First-principles data

* As substitutional at the W site of freestanding single-layer 2H-WS$_2$: r2SCAN+rVV10 (remark: not checked against measurements) formation energy when neutral (from solid As and bcc W) 5.63 eV
* Mg substitutional at the S site of freestanding single-layer 2H-MoS$_2$: r2SCAN+rVV10 (remark: a lower bound, as the guest's own compounds aren't counted; not checked against measurements) formation energy E$_f$ of the neutral defect in the Mo-rich limit, relative to hcp Mg 1.41 eV, formation energy E$_f$ of the neutral defect in the S-rich limit, relative to hcp Mg 2.80 eV
* Zr substitutional at the Se site of freestanding single-layer 2H-WSe$_2$: HSE (remark: not checked against measurements) formation energy in charge state 0, referenced to the hcp Zr and solid Se elemental phases 2.52 eV
* S adsorbed on free-standing monolayer 1T-PtSe$_2$: rev-vdW-DF2 (remark: depends on the cell's size; not checked against measurements) q = 0 formation energy w.r.t. α-S 0.43 eV